Calculations on the initial uptake of HfCl4 after the inhibitor bis(dimethylamino)dimethylsilane (100 Pa; a full layer wherever it stays) on amorphous Si3N4 surface with 4.3 NH2 and 4.3 NH groups per nm², as against an amorphous SiO2 surface with 4.1 OH groups per nm² (precursor at 10 Pa) with transition-state theory on r²SCAN+rVV10 (no better than guessing on published processes) (remark: this method missed its lab check on sticking probabilities; first steps on ideal surfaces, not a film's selectivity; one patch of a glass that a learned potential made; the slab has a lower form; this approach missed its lab check on selectivity; uptake on Si3N4 may be too high; uptake on SiO2 is rough) yield an orders of magnitude by which the uptake rate on Si3N4 exceeds that on SiO2 at 150 °C of 0.0, an orders of magnitude by which the uptake rate on Si3N4 exceeds that on SiO2 at 250 °C of 0.2 and an orders of magnitude by which the uptake rate on Si3N4 exceeds that on SiO2 at 350 °C of 0.7.